gaseous Ru(acnac)2, acnac: 4-methylamino-3-penten-2-onato / r2SCAN-D4//PBE0-D3(BJ) / energy of the singlet state above the triplet state: 27.2 kJ/mol
gaseous CuOCl / PBE0-D3(BJ)//ωB97X-D3(BJ) (remark: the singlet is spin-contaminated, so the true gap may be twice this) / energy of the singlet state with respect to the triplet state: 36.9 kJ/mol
gaseous Ni(acnac)2, acnac: 4-methylamino-3-penten-2-onato / ωB97M(2)//PBE0-D3(BJ) (remark: a ground state's spin is unsure) / energy of the singlet state above the triplet state: -43.6 kJ/mol
gaseous RhHCl3I / ωB97M-V//ωB97X-D3(BJ) (remark: the singlet is spin-contaminated, so the true gap may be twice this; a species has a lower, rearranged form) / energy of the singlet state with respect to the triplet state: 4.1 kJ/mol
gaseous Ru(PhEt), PhEt: ethylbenzene / PW6B95-D3(BJ)//ωB97X-V (remark: the singlet is spin-contaminated, so the true gap may be twice this) / energy of the singlet state with respect to the triplet state: 30.1 kJ/mol
gaseous RhCl(PF3) / r2SCAN-D4//ωB97X-D3(BJ) (remark: the singlet is spin-contaminated, so the true gap may be twice this) / energy of the singlet state with respect to the triplet state: 28.0 kJ/mol
gaseous WCp2 / ωB97M-V//ωB97X-D3(BJ) (remark: the singlet is spin-contaminated, so the true gap may be twice this; strong spin-orbit coupling is left out) / energy of the singlet state with respect to the triplet state: 17.7 kJ/mol
gaseous RhHCl2 / PBE0-D3(BJ)//ωB97X-D3(BJ) / energy of the singlet state with respect to the triplet state: 18.5 kJ/mol
gaseous Rh(SiH2Cl)Cl2 / r2SCAN-D4//ωB97X-D3(BJ) / energy of the singlet state with respect to the triplet state: 13.7 kJ/mol
gaseous Mo(SiH2Cl)Cl3 / PBE0-D3(BJ)//ωB97X-D3(BJ) (remark: the singlet is spin-contaminated, so the true gap may be twice this) / energy of the singlet state with respect to the triplet state: 35.2 kJ/mol
gaseous MoBr4 / PW6B95-D3(BJ)//ωB97X-D3(BJ) (remark: the singlet is spin-contaminated, so the true gap may be twice this) / energy of the singlet state with respect to the triplet state: 31.6 kJ/mol
gaseous Ru(SiH3)Cl3 / ωB97M-V//ωB97X-D3(BJ) (remark: a species has a lower, rearranged form) / energy of the singlet state with respect to the triplet state: 10.1 kJ/mol
gaseous IrCl3 / PBE0-D3(BJ) / energy of the singlet state above the triplet state: 20.7 kJ/mol
gaseous Mo(HCOO)(OH)F2 / r2SCAN-D4//ωB97X-D3(BJ) (remark: the singlet is spin-contaminated, so the true gap may be twice this) / energy of the singlet state with respect to the triplet state: 45.0 kJ/mol
gaseous Rh(EtCp) / PW6B95-D3(BJ)//ωB97X-D3(BJ) (remark: the singlet is spin-contaminated, so the true gap may be twice this) / energy of the singlet state with respect to the triplet state: 24.5 kJ/mol
gaseous Ir(MeCp) / PBE0-D3(BJ)//ωB97X-D3(BJ) (remark: strong spin-orbit coupling is left out) / energy of the singlet state with respect to the triplet state: 25.1 kJ/mol
gaseous Mo(acac)2(OH)2, acac: acetylacetonate / PBE0-D3(BJ)//ωB97X-V (remark: the singlet is spin-contaminated, so the true gap may be twice this) / energy of the singlet state with respect to the triplet state: 36.1 kJ/mol
gaseous [W(OMe)5]2 / PBE0-D3(BJ) (remark: a ground state's spin is unsure) / energy of the singlet state above the triplet state: -36.5 kJ/mol
gaseous CoCp(CO)(py), py: pyridine / ωB97M(2)//PBE0-D3(BJ) (remark: a ground state's spin is unsure) / energy of the singlet state above the triplet state: -134.0 kJ/mol
gaseous RhH(NH2)Cl3 / r2SCAN-D4//ωB97X-D3(BJ) (remark: the singlet is spin-contaminated, so the true gap may be twice this; a species has a lower, rearranged form) / energy of the singlet state with respect to the triplet state: 11.1 kJ/mol
gaseous Ni(SiH3)Cl / ωB97M-V//ωB97X-D3(BJ) (remark: the singlet is spin-contaminated, so the true gap may be twice this) / energy of the singlet state with respect to the triplet state: 23.3 kJ/mol
gaseous W(NH2O)(OH)Cl2 / PBE0-D3(BJ)//ωB97X-D3(BJ) (remark: the singlet is spin-contaminated, so the true gap may be twice this; strong spin-orbit coupling is left out) / energy of the singlet state with respect to the triplet state: 31.3 kJ/mol
gaseous MoBr3Cl / PW6B95-D3(BJ)//ωB97X-D3(BJ) (remark: the singlet is spin-contaminated, so the true gap may be twice this) / energy of the singlet state with respect to the triplet state: 31.8 kJ/mol
gaseous Ni(EtCp)2 / PBE0-D3(BJ)//ωB97X-D3(BJ) (remark: the singlet is spin-contaminated, so the true gap may be twice this) / energy of the singlet state with respect to the triplet state: 39.2 kJ/mol
gaseous NiCl2(cod), cod: 1,5-cyclooctadiene / ωB97M(2)//PBE0-D3(BJ) (remark: a ground state's spin is unsure) / energy of the singlet state above the triplet state: -54.9 kJ/mol
gaseous Mo(OHCH2O)(OH)F2 / PBE0-D3(BJ)//ωB97X-D3(BJ) (remark: the singlet is spin-contaminated, so the true gap may be twice this) / energy of the singlet state with respect to the triplet state: 36.1 kJ/mol
gaseous IrF5 / PBE0-D3(BJ)//ωB97X-D3(BJ) (remark: the singlet is spin-contaminated, so the true gap may be twice this; a ground state's spin is unsure; strong spin-orbit coupling is left out) / energy of the singlet state with respect to the triplet state: 26.7 kJ/mol
gaseous ReHCl4 / ωB97M-V//ωB97X-D3(BJ) (remark: the singlet is spin-contaminated, so the true gap may be twice this; strong spin-orbit coupling is left out) / energy of the singlet state with respect to the triplet state: 31.5 kJ/mol
gaseous Ir(SiH2Cl)Cl2 / PBE0-D3(BJ)//ωB97X-D3(BJ) (remark: the singlet is spin-contaminated, so the true gap may be twice this; strong spin-orbit coupling is left out) / energy of the singlet state with respect to the triplet state: 20.3 kJ/mol
gaseous Co(NH2)(CO)2 / ωB97M-V//ωB97X-D3(BJ) (remark: the singlet is spin-contaminated, so the true gap may be twice this; a ground state's spin is unsure) / energy of the singlet state with respect to the triplet state: 24.8 kJ/mol
gaseous W(CH3O)(OH)Cl2 / ωB97M-V//ωB97X-D3(BJ) (remark: strong spin-orbit coupling is left out) / energy of the singlet state with respect to the triplet state: 15.6 kJ/mol
gaseous Mo(CH3O)(OH)F2 / PW6B95-D3(BJ)//ωB97X-D3(BJ) / energy of the singlet state with respect to the triplet state: 31.9 kJ/mol